DFT results

Formula & Symmetry & Functional & Remark & Maximum zone-center phonon frequency (no LO-TO splitting) [cm-1] \\
\hline
SnHfS$_{4}$ & Imma, orthorhombic & r2SCAN meta-GGA & without LO-TO splitting & 336 \\
cubic Sn$_{3}$Y & - & WC & without LO-TO splitting & 150 \\
AlBiLa$_{2}$O$_{6}$ & C2/m, monoclinic & SevenNet-0 (machine-learned potential) & without LO-TO splitting & 597 \\
ordered Ta$_{0.5}$Nb$_{0.5}$Ru$_{3}$ & P4/mmm, tetragonal & PET-MAD-S 1.6 (machine-learned potential) & without LO-TO splitting & 214 \\